Computed values

monoclinic As4 Ca3 Sr2 (P2_1/c, #14) by r2SCAN+rVV10 -> electrons per atom (filled shells, As 4s) 1.8, band centre from the valence band top (filled shells, As 4s) -9.79 eV, electrons per atom (filled shells, As 4p) 4.7, band centre from the valence band top (filled shells, As 4p) -1.75 eV
triclinic C15H12N4OS (P-1, #2) by r2SCAN+rVV10 -> electrons per atom (filled shells, C 2p) 2.6, band centre from the valence band top (filled shells, C 2p) -5.74 eV, electrons per atom (filled shells, H 1s) 0.6, band centre from the valence band top (filled shells, H 1s) -6.72 eV, electrons per atom (filled shells, O 2p) 4.2, band centre from the valence band top (filled shells, O 2p) -5.23 eV
orthorhombic Au2 Sb1 (Cmcm, #63) by DFT (r2SCAN) -> electrons per atom (filled shells, Au 5d) 9.7, band centre from the Fermi level (filled shells, Au 5d) -4.63 eV, electrons per atom (filled shells, Sb 5s) 1.9, band centre from the Fermi level (filled shells, Sb 5s) -9.35 eV, electrons per atom (filled shells, Sb 5p) 3.3, band centre from the Fermi level (filled shells, Sb 5p) -3.91 eV
AgCrF4 (Pmna) by r2SCAN+U -> electrons per atom (filled shells, Ag 4d) 9.9, band centre from the valence band top (filled shells, Ag 4d) -1.01 eV, electrons per atom (filled shells, Cr 3d) 3.8, band centre from the valence band top (filled shells, Cr 3d) -2.77 eV, electrons per atom (filled shells, F 2p) 5.6, band centre from the valence band top (filled shells, F 2p) -4.41 eV